α-Ga2O3 (R-3c) with Ti on 3.12% of the Ga sites (1.3×10²¹ cm⁻³), periodic array of neutral dopants, at the undoped r2SCAN lattice, site symmetry 1, no spin-orbit coupling
functional: DFT (r2SCAN)
remark: not checked against measurements; another form is close in energy, and other methods may prefer it; dopant states pin the Fermi level, so the carrier count is an estimate
Fermi energy measured from the bottom of the conduction band: 0.158 eV

freestanding (111)-oriented ZrO2 thin film 10 cation layers thick, cut from the ferroelectric orthorhombic Pca2_1 phase, polar axis c, with 4 H2O taken up on each face and 1 × (H⁺ taken off on the positive face and H⁺ added on the negative face) per 46 Å² cell
functional: r2SCAN on r2SCAN+rVV10 geometries
remark: not checked against measurements; the bare film is only metastable
ΔE_ads per cell for H2O on the clean film (negative for exothermic adsorption): -10.432 eV

Al7InN8 (No. 8), Ba dopant on an In site (Ba(In)), an ordered alloy
functional: DD-RSH-CAM
r_min(Ba–N), charge state q = -1: 2.37 Å
displacement of Ba from the lattice site in charge state -1: 0.17 Å

NbB2 (No. 191), interstitial In atom (In(i))
functional: optB86b-vdW on r2SCAN geometries
remark: not checked against measurements; it pushes an atom of B off its site
solution energy of In relative to bulk In: 11.95 eV

aqueous conversion of [Y(HSO4)(H2O)8]²⁺ (tricapped trigonal prismatic, singlet, ligand bound by 1 sulfuryl O, protonated at sulfuryl O) to [Y(HSO4)(H2O)6]²⁺ (dodecahedral, singlet, ligand bound by 2 sulfuryl O, protonated at sulfuryl O), balanced by liquid water; ligand, in any protonation state: sulfate
functional: PBE0-D3(BJ)/SMD//B3LYP-D4 with no outer waters
remark: not checked against measurements
standard Gibbs free energy change at 25 °C: -7.9 kJ mol⁻¹

reaction Ir(EtCp)(chd)* + O* → Ir(EtCp)* + cyclo[CH(O)CHCH2CH2CHCH]* on Ir(211) precovered with 7.7 O per nm², 1.82 nm² cell, chd: 1,3-cyclohexadiene
functional: optB88-vdW//rev-vdW-DF2
remark: the same calculation in rev-vdW-DF2 missed its lab check on clean surfaces' barriers; an adsorbate's ring lies on the surface, and has nearly left its metal; the barrier may be too high, as the path starts above the reactants' lowest state; the path may rise further; only an estimate, as no saddle converged; further bonds break past the saddle
energy barrier measured from the isolated adsorbed reactants: 2.48 eV

amorphous In-Zn mixed oxide with a molar In-to-Zn ratio of 5:1, O atom (bonded to 3 In and 1 Zn; 3.84 Å from the defect) at interstitial H (charge -1; as a hydroxyl; nearest metals Zn at 2.2 Å, In at 2.3 Å, In at 2.6 Å, In at 2.8 Å and In at 3.4 Å)
functional: DFT (r2SCAN)
remark: such values missed their lab check; a learned potential made the glass; it may ionize in a larger cell; metals trap two of the electrons, and in HSE06 such forms are almost never as stable as charge +1
¹⁷O C_Q: -2.76 MHz
electric-field-gradient (EFG) asymmetry η: 0.23

a shorted capacitor of polar (Pca21) Hf0.5Zr0.5O2 (001) between Au(110) electrodes, 8 cation planes thick, ordered alloy, fcc Au strained to fit the film, abrupt single-domain model, polarization counted from cubic fluorite
functional: r2SCAN+rVV10
remark: not checked against measurements
minimum in-plane principal strain applied to the electrode to match the film (positive for tension): 4.1 %
electrode ε1 (higher principal value, matched to film, tensile +): 6.0 %

clean Ge(100)-p(2×2) surface with asymmetric dimers, C atom (in C6H18HfN3; bonded to 3 H and N; C-N 1.45 Å; one of 2 alike) of the adsorbed product of the step Hf(NMe2)3* → Hf(NMe2)2* + NMe2* (earlier: Hf(NMe2)4 dissociates at its bond to NMe2), coverage 0.78 per nm²
functional: PBEsol ΔSCF on r2SCAN+rVV10 geometries
remark: not checked against measurements; the product may have lower forms
core-level C 1s binding-energy shift relative to C bonded to 3 H and N in gaseous Hf(NMe2)4, a mean over 8 such atoms: -0.50 eV

OH⁻-mediated Ge–Si bond scission in the SiGe model cluster Ge(SiH3)(OH)2-SiH3 in water, no further explicit waters, etchant at 1 mol/L, associative path
functional: ωB97M-V/C-PCM//B3LYP-D4
remark: this method missed its lab check; the change with temperature is unreliable; with so few waters the barrier may be far off; ωB97M-V's barriers for Ge and SiGe are far above those from measured etch rates
per-bond log10 TST rate (rate in s⁻¹) for 1 M etchant at T = 80 °C: 6.4

monoclinic HfO2 (P21/c), N on O's site next to N on O's site, on the O site with 4 Hf neighbours at a mean 2.20 Å and the O site with 4 Hf neighbours at a mean 2.20 Å, net spin 1 μB at charge -1 and 0 μB at charge -2, in a metastable form at charge -2
functional: DFT (r2SCAN)
remark: one charge is never the lowest (negative U); the pair isn't bound at some charges; the host also self-traps holes; from an extrapolated curve; such barriers missed their lab check, and real ones can be far lower
classical barrier to hole trapping by the defect in charge state -2, from configuration-coordinate curves: 0.10 eV

amorphous Ga-Zn oxide (Ga:Zn = 1:5), O atom (bonded to 1 Ga and 3 Zn at 1.90 to 2.18 Å), defect-free, quenched sample 7
functional: DFT (r2SCAN)
remark: such values missed their lab check; a learned potential made the glass
¹⁷O C_Q: -4.05 MHz
electric-field-gradient (EFG) asymmetry η: 0.79

alpha-quartz SiO2 (No. 154), interstitial Na atom adjacent to a Ga dopant on a Si site (Na(i)–Ga(Si)), in its lowest form at each charge
functional: DFT (r2SCAN)
remark: one charge would lose its carrier to a band; not checked against measurements
(0/1+) charge transition level above the VBM: -0.08 eV
shift per unit pressure of the (+1/0) defect level measured from the valence band edge, ET − EV: 25 meV/GPa
linear pressure coefficient of E_CBM − ε(+1/0): 68 meV/GPa

one F atom on free-standing graphene with a divacancy whose 4 rim atoms each carry one H
functional: transition-state theory on rev-vdW-DF2 on r2SCAN+rVV10 geometries
remark: not checked against measurements; the highest hop lies on one face, not in the crossing; rough, by a factor of ten or more; no tunnelling
log₁₀(k/s⁻¹) for through-sheet barrier crossing from the landing site at 25 °C: -15.2
log₁₀(k/s⁻¹) for through-sheet barrier crossing from the landing site at 400 °C: 0.7

amorphous 2:3:1 indium-gallium-zinc oxide, Zn atom (neighbours O at 2.03, 2.08, 2.11, 2.12 and 2.14 Å; nearest metal Ga at 2.92 Å), defect-free, quenched sample 7
functional: DFT (r2SCAN)
remark: not checked against measurements; a learned potential made the glass
Zn 1s XPS binding energy shift (initial-state approximation) referenced to the mean of all Zn sites in the defect-free film: 0.01 eV

corundum (Al2O3), Al vacancy adjacent to a Hf dopant on an Al site (V(Al)–Hf(Al)), charge -2, atom: Hf with 6 O at 1.89 to 2.24 Å, part of the defect
functional: DFT (r2SCAN)
QTAIM atomic charge of Hf in the ground state: 2.60 e

polar orthorhombic (Pca21) ZrO2 with La on 6.25% of the cation sites and W on 3.12% of the cation sites, stress-free, one quasi-random Zr29La2WO64 cell, lowest unconstrained path found for polarization reversal in 32 formula units
functional: DFT-LDA
remark: not checked against measurements
polarization switching barrier: 15.6 meV per formula unit

IrO2 (No. 136), C hopping between interstitial positions, at rest C takes a site of O and pushes that atom out, in the slowest direction, within the (001) plane
functional: PBEsol + harmonic transition-state theory on rescaled r2SCAN geometries and vibrations
remark: not checked against measurements; most of the impurity would be trapped at vacancies, so a measured diffusivity would be lower
base-10 logarithm of the diffusivity D (m²/s) at 100 °C: -38.2
base-10 logarithm of the diffusivity D (m²/s) at 400 °C: -24.1
base-10 logarithm of the diffusivity D (m²/s) at 800 °C: -17.5
activation energy for diffusion from the Arrhenius slope at 400 °C: 2.35 eV
log₁₀ of the diffusivity prefactor in m²/s at 400 °C: -6.5

gas-phase reaction Hf(CH3)2Cp2 + Si(OH)3(Si(OH)3) → Hf(Si(OH)3)(CH3)2Cp + Si(OH)3(cyclo[CHCHCHCHCH]), second reactant: a molecular model of an oxygen vacancy, which is an Si-Si bond; surface modeled: silica
functional: PBE0-D3(BJ)//ωB97X-D3(BJ)
remark: not checked against measurements; the new group bends back onto the metal, which a surface may not allow
ΔH of reaction at 298 K: 158.3 kJ mol⁻¹

C (Fd-3m), B on C's site next to a vacancy of C, net spin 1 μB at charge -2 and 0 μB at charge -3
functional: DFT (r2SCAN)
remark: the pair isn't bound at some charges; an unsure charge correction; one charge would lose its carrier to a band; such values missed their lab check
relaxation energy in charge state -2, from the equilibrium geometry of charge state -3: 0.18 eV
Huang–Rhys S of the final charge state -2 after a vertical transition at the geometry of charge state -3: 2.9
1D effective phonon energy ħΩ, charge -2, -2/-3 CCD: 62 meV
relaxation energy in charge state -3, from the equilibrium geometry of charge state -2: 0.17 eV
Huang–Rhys S of the final charge state -3 after a vertical transition at the geometry of charge state -2: 2.9
1D effective phonon energy ħΩ, charge -3, -2/-3 CCD: 59 meV

bare NiSi(010), in the setting Pnma, whose b is the shortest axis, surface Ni atom (bonded to 4 Si, and to 2 C of the adsorbate; 0.1 Å above the adsorbate-free surface's top heavy atom) beside intact adsorbed CoCp2, coverage 0.89 per nm²
functional: RPBE ΔSCF on r2SCAN+rVV10 geometries
remark: its lab check passed, but had no case like this; the thin slab distorts; the surface is metastable, as it has a lower form; partly dissociated, with a bond stretched by over 18%; its calibration, in a metal, may not carry over; a bond of the surface opens
Ni 2p3/2 core-level binding energy relative to EF (calibrated against one experimental peak): 852.94 eV

rhombohedral Bi2Te3 (No. 166), Ge dopant on a Bi site (Ge(Bi)), in the growth that favours it most, with chemical potentials relative to the elements of 0 eV for Ge and -0.41 eV for Bi
functional: r2SCAN+rVV10 with HSE06 band edges + a hydrogenic model with r2SCAN's band mass
remark: not checked against measurements
defect formation energy at the valence band maximum (q = 0): 0.68 eV

amorphous 2:1:1 indium-gallium-zinc oxide, O atom (of a hydroxyl; neighbours In at 2.18 Å (which has 5 O), In at 2.30 Å (6 O), In at 2.31 Å (5 O); H at 0.973 Å; 0.97 Å from the defect) at an O vacancy holding two H (charge +2; as one H on metal and a hydroxyl; the missing O was bonded to 1 In, 2 Ga and 1 Zn; nearest metals Ga at 1.7 Å, Zn at 2.0 Å, In at 2.2 Å, Ga at 2.9 Å and In at 3.8 Å)
functional: DFT (r2SCAN)
remark: such values missed their lab check; a learned potential made the glass
¹⁷O C_Q: -6.48 MHz
electric-field-gradient (EFG) asymmetry η: 0.45

Cu(111) (clean surface), surface Cu atom (bonded to 9 Cu, and to N of the adsorbate; 0.1 Å above the adsorbate-free surface's top heavy atom; one of 2 alike) beside intact adsorbed tBuNHNH2, coverage 1.14 per nm²
functional: r2SCAN+rVV10
d_min(Cu–Cu): 2.50 Å
longest Cu–Cu bond length: 2.61 Å
d(Cu–N_ads): 2.20 Å